Computed values

When interstitial H near the Si3N4/Al0.25Ga0.75N interfaces on both polar faces (1.7 Å into the amorphous Si3N4 from interface 1, the metal face, (0001), of Al0.25Ga0.75N against Si3N4, bonded to 1 N at charge +1, bonded to 1 Ga at charge -1) is calculated with HSE06 (remark: one site in one model; shallow levels aren't counted; the defect moves or rebonds away from this site), the equilibrium charge state with EF = E_VBM of Al0.25Ga0.75N is 1 e and the stable charge state at the CBM of Al0.25Ga0.75N is -1 e. We ran r2SCAN on a Ga dangling bond (backed by three N) with Si in place of the Ga near the interface of Al2O3 on Al0.25Ga0.75N(0001) (depth 0.8 Å in the Al0.25Ga0.75N, Ga-polar (0001) face against Al2O3, interface 1) (remark: one site in one model; shallow levels aren't counted; the defect moves or rebonds away from this site; its depth differs with its charge) and found that its equilibrium charge state with EF = E_VBM of Al0.25Ga0.75N is 2 e and its stable charge state at the CBM of Al0.25Ga0.75N is 0.00 e. We ran HISS on an N dangling bond (backed by three Ga) with added H near the interface of SiO2 on the polar faces of Al0.25Ga0.75N (depth 1.1 Å in the Al0.25Ga0.75N, N-polar (000-1) face against SiO2, interface 2) (remark: one site in one model; shallow levels aren't counted; a lower structure may be missing) and found that its equilibrium charge state with EF = E_VBM of Al0.25Ga0.75N is 1 e and its stable charge state at the CBM of Al0.25Ga0.75N is 0.00 e.